DFT results

With DFT-HSE06, we obtain for a V_In center in zinc-blende InP in #216 (charge 0, spin 1/2, about Cs symmetry, nucleus: P with 4 In at 2.55 to 2.59 Å, 2.59 Å from the atom with the most spin) (remark: a lower, rearranged state exists; the state is in doubt; the isotropic part lacks core polarization) a ³¹P HFC Axx (principal value of smallest magnitude) of 138 MHz, an intermediate-magnitude principal value of the ³¹P hyperfine tensor of 140 MHz and a ³¹P A-tensor principal component of greatest magnitude of 192 MHz.